Computed values

[r2SCAN + Kubo-Greenwood on PBEsol geometries] NiSi (space group Pnma), randomly placed F atoms on Si sites, 6.2 per 100 lattice sites, or 12% of the Si sites, atoms at rest, averaged over directions (remark: many defects may have changed form on relaxing; a cell changed shape, which a film might not allow): ρ_res = 153 micro-ohm cm, concentration-normalised residual resistivity of the defects = 24 μΩ cm per % of sites
[LAK on r2SCAN geometries] amorphous In-Ga oxide (In:Ga = 3:1), O atom (bonded to 3 In and 1 Ga; 2.62 Å from the defect) at interstitial H (charge +1; as a hydroxyl; nearest metals Ga at 2.5 Å, In at 2.6 Å, In at 2.9 Å, In at 3.0 Å and In at 3.1 Å) (remark: such values missed their lab check; a learned potential made the glass): electric quadrupole coupling constant C_Q of the O-17 nucleus = -4.17 MHz
[LC-ωPBE] As dangling bond (backed by three Ga) near the interface of HfO₂ on GaAs(110), 1.2 Å into the GaAs from interface 2, the lower (110) face of GaAs against HfO2, total charge 0, reaction: As• + H2O → As-OH + H (remark: one path at one site in one model; the released atom ends up bonded, not free; an end point may not be fully relaxed; the end is hardly a minimum; not checked against measurements): energy of the final state with respect to the neutral dangling bond plus free H₂O = 1.90 eV
[DD-r2SCAN] 4H-SiC (space group P63mc), As on Si's site next to S on C's site, in its lowest form at each charge (remark: the pair may not be bound; not checked against measurements): relaxation volume at charge +2, Fermi level at the top of the valence band = 13.3 Å3, charge-state +2 relaxation volume, Fermi level pinned to the conduction band edge = 14.2 Å3, sensitivity of the defect formation energy to biaxial tensile strain in the (001) plane, charge state +2, electron chemical potential at the VBM = -401 meV/%, first derivative of the defect formation energy with respect to tensile strain, [100] uniaxial stress, q = +2, Fermi level pinned at the top of the valence band = -160 meV/%
[PBEsol (partly with r2SCAN force constants) + T-matrix and Boltzmann transport] monoclinic Ga₂O₃, rhodium incorporated on the gallium sublattice (Rh_Ga), octahedral Ga site, neutral, averaged over directions (remark: the same calculation in r2SCAN missed its lab check): defect concentration for a 10% reduction in lattice thermal conductivity at 300 K = 3.1e+20 cm⁻³
[G0W0@ωB97X-D3(BJ)//ωB97X-D3(BJ)] gaseous GaH2(OiPr), name: dihydrido(isopropoxo)gallium (remark: not checked against measurements): binding energy of occupied level 2, counted from the highest, with levels of like energy grouped = 10.5 eV, binding energy of occupied level 3, counted from the highest, with levels of like energy grouped = 11.4 eV, binding energy of occupied level 4, counted from the highest, with levels of like energy grouped = 12.7 eV, binding energy of occupied level 5, counted from the highest, with levels of like energy grouped = 12.8 eV, binding energy of occupied level 6, counted from the highest, with levels of like energy grouped = 13.2 eV, binding energy of occupied level 7, counted from the highest, with levels of like energy grouped = 13.8 eV
[r2SCAN on HSE06 geometries] cubic diamond (C), sulfur-sulfur pair (S_C–S_C), charge -1, spin 1/2, about Cs symmetry, nucleus: C with 4 C at 1.43 to 1.60 Å and 1 S at 2.08 Å, 2.08 Å from the atom with the most spin: spin-up minus spin-down electron count in the atom's Voronoi cell = 0.015 electrons
[PW6B95-D3(BJ)//ωB97X-D3(BJ)] gas-phase reaction Rh(CH₃O)Cl₂ + CH₃OH → Rh(CH₃O)₂Cl + HCl (remark: the same calculation in ωB97M-V missed its lab check on transition metals' reaction enthalpies): reaction enthalpy ΔHr (298 K) = 30.0 kJ mol⁻¹